compound, system, theory, remark, dissociation energy (T = 0 K) [eV]
breakup of the free negative ion ReH4⁻ into ReH3 and H⁻ fragments, -, ωB97M-V//ωB97X-D3(BJ), not checked against measurements; a ground state's spin is unsure, 3.58
gas-phase dissociation SnMeI3⁺ → SnI3⁺ + CH3, -, ωB97M-V//ωB97X-D3(BJ), not checked against measurements, 1.43
breakup of the free negative ion InCl2I⁻ into InClI and Cl⁻ fragments, -, ωB97M-V//ωB97X-D3(BJ), not checked against measurements, 2.50
gas-phase dissociation Si(iPr)3⁻ → Si(iPr)2⁻ + iPr, -, ωB97M-V//ωB97X-D3(BJ), not checked against measurements, 2.79
gas-phase dissociation TeCl(NHMe)⁻ → Te(NHMe)⁻ + Cl, -, ωB97M-V//ωB97X-D3(BJ), not checked against measurements, 2.67
gas-phase dissociation SiCl2(thf)⁺ → SiCl2⁺ + THF, thf: tetrahydrofuran, ωB97M-V//ωB97X-D3(BJ), not checked against measurements, 2.93
gas-phase dissociation ZrPhCl3⁻ → ZrPhCl2 + Cl⁻, -, ωB97M-V//ωB97X-D3(BJ), not checked against measurements, 2.97
removal of one neutral fluorine atom from NbFCl4⁺ in vacuum to leave NbCl4⁺, -, ωB97M-V//ωB97X-D3(BJ), not checked against measurements, 1.92